Calculated properties

| crystal | space group | method | ε<sub>s</sub> | measured |
|---|---|---|---|---|
| In4GeSe4 | Pa-3 | r²SCAN+rVV10 | 13.4 | - |
| RbCr<sub>3</sub>O<sub>8</sub> | C2/m | r²SCAN+U, with HSE06's ε∞ | 7.0 | - |
| Li<sub>8</sub>TaO<sub>6</sub> | P-1 | r²SCAN, with HSE06's ε∞ | 12.4 | - |
| Ba<sub>3</sub>Hf<sub>2</sub>O<sub>7</sub> | I4/mmm | PBE0 | 30.9 | - |
| NdFeO<sub>3</sub> | Pnma | r²SCAN+U, with HSE06's ε∞ | 24.5 | - |
| Li<sub>2</sub>Cr<sub>2</sub>O<sub>7</sub> | C2/c | r²SCAN | 6.8 | - |
| rock-salt SrO | Fm-3m | r²SCANh | 16.3 | static permittivity 13 |
| Li<sub>7</sub>NbO<sub>6</sub> | R3 | r²SCANh | 13.4 | - |
| Ag<sub>2</sub>Zn<sub>2</sub>Mo<sub>3</sub>O<sub>12</sub> | P1 | HSE | 11.5 | - |
| Ca2ZrO4 | Pbam | r²SCAN | 18.6 | - |
| SrGa<sub>2</sub>S<sub>4</sub> | Cccm | r²SCAN | 8.8 | SrGa2S4 (orthorhombic, Fddd): static permittivity 14 |
| AgCuZnGeTe<sub>4</sub> | I-4 | r²SCAN | 15.0 | - |
| FeTiO<sub>3</sub> | Cc | r²SCAN+U, with HSE06's ε∞ | 25.1 | - |
| MgV<sub>2</sub>O<sub>6</sub> | C2/c | r²SCAN+U | 8.3 | - |
| ordered Mg<sub>0.5</sub>Hg<sub>0.5</sub>SiP<sub>2</sub> | I-4 | r²SCAN | 12.7 | - |
| ordered Ba<sub>0.5</sub>Ca<sub>0.5</sub>Te<sub>2</sub> | P4/nbm | HSE | 12.7 | - |